compound & space group & theory & remark & minimum first-shell coordination distance d$_{min}$ of Rh [Å] & distance from Rh to its farthest first-shell neighbor [Å] \\
\hline
intermetallic Fe$_{2}$IrRh$_{3}$Pt$_{3}$ & Cm, No. 8 & DFT (PBEsol) & not the ground state & 2.618 & 2.748 \\